{"formula": "Ca2PBr", "sg": "R-3m", "xc": "evGW0", "calculated energy band gap [eV]": 3.23}
{"formula": "caesium zirconate (Cs2ZrO3)", "sg": "Cmcm", "xc": "r²SCAN+rVV10", "mean atomic volume [Å³/atom]": 21.3}
{"formula": "(NO2)BrF4", "sg": "C2/m", "xc": "HSE", "calculated minimum direct band gap [eV]": 3.50}
{"formula": "WTcIr2", "sg": "Pmm2", "xc": "r²SCAN", "mean atomic volume [Å³/atom]": 14.5}
{"formula": "Li7NTe2", "sg": "Fd-3m", "xc": "HSE06 with spin-orbit coupling", "HSE06 spin-splitting energy ΔE at the CBM [meV]": 0.000, "E_g (HSE06+SOC) [eV]": 0.79, "VBM spin splitting (HSE06) [meV]": 0.000, "HSE06 Rashba coefficient α_R at the CBM [eV Å]": 0.00, "VBM Rashba splitting coefficient calculated with HSE06 [eV Å]": 0.00, "offset of the smallest direct gap above the band gap from the HSE06 hybrid functional with spin-orbit interaction [eV]": 0.00}
{"formula": "TlCuHfS3", "sg": "Cmcm", "case": "temperature: 300", "xc": "Boltzmann equation in PET-MAD, on a structure that the potential relaxed and DFT didn't", "average lattice thermal conductivity at 300 K from the Boltzmann transport equation with a machine-learned potential [W/mK]": 1.37, "MLIP-BTE lattice thermal conductivity κ_L in the best-conducting direction at 300 K [W/mK]": 1.97, "lowest directional lattice thermal conductivity at 300 K from the Boltzmann transport equation with a machine-learning interatomic potential [W/mK]": 0.34, "ratio of κ_L along the most conductive direction to that along the least conductive at 300 K (Boltzmann transport, ML interatomic potential)": 5.88, "average isotopically pure lattice thermal conductivity at 300 K (BTE, machine-learning potential) [W/mK]": 1.39, "mean frequency-normalised phonon linewidth at 300 K from MLIP-based Boltzmann transport [%]": 5.8}
{"formula": "HfMoP", "sg": "P-62m", "xc": "r²SCAN", "magnetic moment per atom [μB/atom]": 0.00}
{"formula": "YP2O6F", "sg": "I2_12_12_1", "xc": "r²SCAN", "density ρ [g/cm³]": 3.24, "E_hull (compound itself excluded from the hull) [meV/atom]": 33, "cohesive energy per atom [eV/atom]": 5.82}
{"formula": "1T-Sc2CCl2", "sg": "P-3m1", "xc": "rev-vdW-DF2", "density ρ [g/cm³]": 3.19, "E_hull (compound itself excluded from the hull) [meV/atom]": -83}
{"formula": "RaAuO2", "sg": "P4/mmm", "xc": "r²SCAN+rVV10", "mean atomic volume [Å³/atom]": 17.7}
{"formula": "ThRuBi", "sg": "F-43m", "xc": "r²SCAN", "density ρ [g/cm³]": 11.54, "E_hull (compound itself excluded from the hull) [meV/atom]": 92, "cohesive energy per atom [eV/atom]": 5.31, "D(E_F) [per eV per atom]": 1.40}
{"formula": "PbAs2O6", "sg": "P-31m", "lab value": "density = 6.42 g/cm³ (288 K)", "xc": "HSE", "calculated minimum direct band gap [eV]": 4.39, "density ρ [g/cm³]": 6.59, "E_hull (compound itself excluded from the hull) [meV/atom]": -62}